At the DFT-LDA level, half-Heusler TiNiGe (under uniaxial strain of +1.6% in the [111] direction) shows a calculated lowest direct bandgap of 1.259 eV.